Calculated properties

crystal & space group & system & functional & remark & result & expt. \\
\hline
ordered Si$_{1.5}$Ge$_{0.5}$C & P3m1 & under an applied pressure of 1.5 GPa & GFN1-xTB (tight binding) & - & density of states within about 0.4 eV of the Fermi energy 0.280 states/eV per atom & - \\
WTiS$_4$ & Imma & under an applied pressure of 20 GPa & AM05 & doubtful: the average over energy may be far from the value at the Fermi level itself, and can even change the other way & density of states within about 0.4 eV of the Fermi energy 0.439 states/eV per atom & - \\
Sc2Pt8GaSb & R3m & at 3 GPa & PBEsol & - & density of states within about 0.4 eV of the Fermi energy 0.457 states/eV per atom & - \\
PbSi$_5$Ge$_4$C$_2$ & Cm & - & LDA & - & density of states within about 0.4 eV of the Fermi energy 0.114 states/eV per atom & - \\
ordered NiSi$_{0.25}$Ge$_{0.75}$ & Pmn2$_1$ & -1.5% strain applied along the [001] axis & WC & - & density of states within about 0.4 eV of the Fermi energy 0.299 states/eV per atom & - \\
Ga$_6$N$_3$P$_2$As & P3m1 & (0001)-plane biaxial strain: -2.4% & LDA & - & density of states within about 0.4 eV of the Fermi energy 0.089 states/eV per atom & - \\
CoFe & R-3m & - & r2SCAN & - & density of states within about 0.4 eV of the Fermi energy 0.719 states/eV per atom; spin polarization ratio near the Fermi energy -68.42 %; maximum local spin moment 2.800 μ_B & Fe0.5Co0.5 (alloy): ordered moment = 2.9 μB (for Fe, neutron diffraction) \\
NiO & - & 2D sheet, lattice fixed to that of CuO & PBEsol & - & density of states within about 0.4 eV of the Fermi energy 0.901 states/eV per atom; spin polarization ratio near the Fermi energy -47.81 %; maximum local spin moment 0.913 μ_B & - \\
TaRuO$_4$ & P2$_1$/c & - & PBE & doubtful & density of states within about 0.4 eV of the Fermi energy 0.485 states/eV per atom; spin polarization ratio near the Fermi energy -61.04 % & - \\
W2Mo2Se3Te5 & Pm & - & optB88-vdW & - & density of states within about 0.4 eV of the Fermi energy 0.300 states/eV per atom & - \\
Ti$_6$AlSiC$_4$ & P-6m2 & uniaxial strain ∥ [1-100]: +2%, transverse dimensions constant & PBE & - & density of states within about 0.4 eV of the Fermi energy 0.328 states/eV per atom; total energy per atom referenced to zero strain 5.136 meV atom⁻¹; uniaxial normal stress (compression negative) 6.725 GPa & - \\
pentlandite Co$_9$S$_8$ & - & (001)-plane biaxial strain: +0.75% & PBEsol & - & density of states within about 0.4 eV of the Fermi energy 0.454 states/eV per atom & - \\
Ti$_3$TaO$_8$ & P2/m & - & PBE & doubtful & density of states within about 0.4 eV of the Fermi energy 0.358 states/eV per atom; spin polarization ratio near the Fermi energy 43.92 % & - \\
Co$_3$Ni$_2$Si$_{10}$ & C2/m & - & LDA & - & density of states within about 0.4 eV of the Fermi energy 0.207 states/eV per atom & - \\
NbNi$_9$Al$_2$ & P4/mmm & +0.75% strain applied along the [100] axis & WC & doubtful & density of states within about 0.4 eV of the Fermi energy 0.502 states/eV per atom & - \\
MoRuN$_2$ & Pnnm & - & PBE & doubtful: the cells may differ in a second way, such as a distortion that only some of them made, so their differences needn't come from the stated change & density of states within about 0.4 eV of the Fermi energy 0.707 states/eV per atom; total energy with respect to the Cmc21-ordered phase 22.81 meV atom⁻¹ & - \\
ZrHf3Si8 & Amm2 & - & r2SCAN & - & density of states within about 0.4 eV of the Fermi energy 0.221 states/eV per atom & - \\
ordered Sn$_{1.5}$Ge$_{0.5}$C & P6$_3$mc & -2.25% biaxial strain parallel to (0001), zero out-of-plane strain & PBEsol & - & density of states within about 0.4 eV of the Fermi energy 0.253 states/eV per atom; total energy per atom referenced to zero strain 14.22 meV atom⁻¹; mean in-plane stress σ$_∥$ (positive = tensile) -4.843 GPa & - \\
LiPdGaF$_6$ & P-31c & - & r2SCAN & - & density of states within about 0.4 eV of the Fermi energy 0.566 states/eV per atom & - \\
SnCuO$_2$ & Pm & - & r2SCAN & - & density of states within about 0.4 eV of the Fermi energy 0.361 states/eV per atom & - \\
WMoTe4 & P21/m & +4.5% shear strain between [100] and [010] & LDA & - & density of states within about 0.4 eV of the Fermi energy 0.340 states/eV per atom & - \\
TiVO$_4$ & Pmn2$_1$ & - & PBEsol & - & density of states within about 0.4 eV of the Fermi energy 0.349 states/eV per atom; spin polarization ratio near the Fermi energy 90.02 %; maximum local spin moment 0.886 μ_B & - \\
La$_3$Sn$_4$ & Cmcm & -1.5% strain applied along the [010] axis & PBE & - & density of states within about 0.4 eV of the Fermi energy 0.531 states/eV per atom; total energy per atom referenced to zero strain 1.838 meV atom⁻¹; uniaxial normal stress (compression negative) -1.220 GPa & - \\
Lu3Mn3Ga2Si & P-6 & no spin & PBEsol & - & density of states within about 0.4 eV of the Fermi energy 1.198 states/eV per atom; energy referenced to the solution from a ferromagnetic initial guess 292.0 meV per Mn atom & - \\
B$_3$N$_2$P & P3m1 & - & LDA & - & density of states within about 0.4 eV of the Fermi energy 0.056 states/eV per atom & - \\
Na$_2$MoO$_3$ & C2/m & - & optB86b-vdW & - & density of states within about 0.4 eV of the Fermi energy 0.347 states/eV per atom & - \\
La2Ru6InSi3 & Pmm2 & +3% uniaxial strain along [001] & RPBE & - & density of states within about 0.4 eV of the Fermi energy 0.801 states/eV per atom & - \\
W$_2$TeS$_6$O$_3$ & Cmmm & - & r2SCAN & - & density of states within about 0.4 eV of the Fermi energy 0.416 states/eV per atom & - \\
monoclinic ReMo₃S₄Se₄ & Pm & under biaxial strain of -1.2% in the (001) plane & r²SCAN+D3(BJ) & - & density of states within about 0.4 eV of the Fermi energy 0.220 states/eV per atom; total energy per atom referenced to zero strain 3.672 meV atom⁻¹; mean in-plane stress σ$_∥$ (positive = tensile) -2.585 GPa & - \\
NbMoCN & P3m1 & P3m1 ordering, 25% unlike pairs & PBEsol & - & density of states within about 0.4 eV of the Fermi energy 0.368 states/eV per atom & - \\
HgSTe$_4$ & Pmmn & under an applied pressure of 6 GPa & PBEsol & doubtful & density of states within about 0.4 eV of the Fermi energy 0.440 states/eV per atom & - \\
Ta5MoC6 & C2/m & +3.6% shear strain between [010] and [001] & revPBE & - & density of states within about 0.4 eV of the Fermi energy 0.343 states/eV per atom & - \\